Calculations on aluminum phosphide (F-43m) (tensile loading in the [110] direction, uniaxial stress state) with r2SCAN yield an interatomic distance of the most elongated Al-P neighbor pair at 12.5% strain in tension of 2.482 angstrom, an interatomic distance of the most elongated Al-P neighbor pair at 15% strain in tension of 2.508 angstrom, an interatomic distance of the most elongated Al-P neighbor pair at 17.5% strain in tension of 2.535 angstrom, an interatomic distance of the most elongated Al-P neighbor pair at 20% strain in tension of 2.562 angstrom, an interatomic distance of the most elongated Al-P neighbor pair at 22.5% strain in tension of 2.590 angstrom and an interatomic distance of the most elongated Al-P neighbor pair at 25% strain in tension of 2.617 angstrom.